Within LAK on r2SCAN geometries, an O atom (bonded to 2 Ga and 1 Zn at 1.83 to 2.02 Å) in a-Ga-Zn-O (cation ratio Ga:Zn = 2:1) (pristine, quenched model 6) (remark: such values missed their lab check; a learned potential made the glass) is found to have a quadrupole coupling C_Q of ¹⁷O of 5.84 MHz. An O atom (bonded to 4 In at 2.12 to 2.32 Å) in amorphous InGaZnO_x (In/Ga/Zn molar ratio 3/1/1) (pristine, quenched model 6) was studied in LAK on r2SCAN geometries (remark: such values missed their lab check; a learned potential made the glass), where its quadrupole coupling C_Q of ¹⁷O equals -3.02 MHz.